{"formula": "aluminum adatom on a (001)-oriented, Al-terminated surface of Os2Al3-structure Ru2Al3", "case": "unreconstructed surface, lowest-energy termination", "xc": "PBEsol + transition-state theory with r2SCAN vibrations", "remark": "the same calculation in r2SCAN missed its lab check on pure metals' adatoms; uses lower magnetic states in which it wasn't relaxed", "log10 of the defect diffusion coefficient in cm²/s at 300 °C": -5.4, "log10 of the surface mass-transport diffusivity δD (cm³/s) at 100 °C, stoichiometric crystal": -39.1, "log10 of the surface mass-transport diffusivity δD (cm³/s) at 300 °C, stoichiometric crystal": -28.6, "log10 of the surface mass-transport diffusivity δD (cm³/s) at 400 °C, stoichiometric crystal": -25.7}